First-principles data

According to rev-vdW-DF2, the neutral point defect Cu_i in O3 Pb2 Sn1 (space group P21/m) (24-atom cell, from the pure elements) has a formation energy of 2.0 eV.

At the RPBE level, the (100) surface of In5P4As (space group Imm2) (6.4 Å film) shows an ionization potential of 4.9 eV.

According to AM05, C6 Hf3 Si2 Ti1 (space group P31m) has a hole mass (harmonic mean over directions) of 0.596 m_e.

According to HSE06@PBE, the (100) surface of Cs2InAlBr4Cl2 (space group I4/mmm) (11.9 Å film) (remark: doubtful: the cell's symmetry or starting geometry may have kept it from a lower structure) has an ionization potential of 5.7 eV.

At the DFT-PBEsol level, an ultrathin sheet of Se2 Sn3 Te4 shows an ionization potential of 5.3 eV.

At the DFT (LDA) level, an ultrathin sheet of Cl2 Mg1 shows an electron affinity of 3.1 eV.

At the DFT-PBEsol level, a (10-10)-oriented In1 N3 Ti2 surface (space group P-3m1) (5.3 Å film) shows a mean distance to the nearest neighbour of 1.878 Å, a distance between the film's outermost nuclei of 5.415 Å and a shortest distance between two atoms of 1.791 Å.

According to DFT-PBEsol, CaTi4P6O24 (space group R-3) has a calculated widest gap near the Fermi level of 2.927 eV and a calculated gap between filled and empty levels of 2.927 eV.

At the DFT-PBEsol level, a (111)-oriented Au surface (space group Im-3m) (13.1 Å film) shows a surface energy of 1.2 J/m2. Measurements on Au (Fm-3m) find a mean surface energy of 1.41 J/m² (near melting point).

According to EAM (force field), the (100) surface of TiTa2W3 (space group P2/m) (11.2 Å film) has a surface energy of 2.8 J/m2.

At the PET-OMAD-S (machine-learned potential) level, the (100) surface of Mg2SnSiN4 (space group I-4) (4.7 Å film) shows a surface energy of 1.6 J/m2.

At the DFT-PBEsol level, a (100)-oriented La1 O8 V2 Y1 surface (space group I-4m2) (7.3 Å film) shows an ionization potential of 7.2 eV.

At the DFT-PBEsol level, the neutral point defect Ga_Sc (site 2 of 2) in Ga1 N4 Sc3 (space group P4/mmm) (32-atom cell, from the pure elements) shows a formation energy of 4.3 eV.

At the DFT-PBE level, a (001)-oriented Co1 Ge1 Ni1 Si1 surface (space group P21/m) (5.8 Å film) shows a density of states within about 0.2 eV of the Fermi level of 0.590 states/eV per atom.

According to HSE06@PBE, the neutral point defect V_S in La2 O2 S1 (space group C2/m) (under +1.2% of biaxial strain in the (10-10) plane, 30-atom cell) has a calculated widest gap near the Fermi level of 3.204 eV and a calculated gap between filled and empty levels of 1.070 eV.

At the DFT-PBEsol level, a (010)-oriented Al1 Ga1 Li2 O4 surface (space group C2/m) (4.3 Å film) shows a mean distance to the nearest neighbour of 1.865 Å, a distance between the film's outermost nuclei of 2.921 Å and a shortest distance between two atoms of 1.743 Å.